First-principles data

corundum-type diindium trioxide, (0001) slab, 9.8 Å slab
functional: PBE
γ$_{surf}$: 1.0 J/m2

VReSi4 [C2/m], (100) surface, 15.3 Å film
functional: PET-OMat-S (machine-learned potential)
γ$_{surf}$: 2.2 J/m2

zirconium titanate (ZrTiO$_4$) [I$\bar{4}$m2, No. 119], (100) slab, 5.8 Å slab
functional: PET-OMat-S (machine-learned potential)
γ$_{surf}$: 0.7 J/m2

TlBi$_2$ [P6/mmm, No. 191], (11$\bar{2}$0) slab, 5.8 Å slab
functional: r2SCAN
remark: doubtful: it includes the strain energy of another functional's geometry
γ$_{surf}$: 0.2 J/m2